DFT results

## interstitial F at the coincidence interface of Al3Sc(111) with Si-terminated 3C-SiC(111), one solute atom per 1.16 nm², matched at 4:13 surface cells, rotated by 13.9°, SiC strained by 4.1% and 4.1%
RPBE results
remark: not checked against measurements; an idealized interface, with no sites tried inside the SiC
E_seg,min (bulk interstitial reference in Al3Sc, negative = bound): -0.92 eV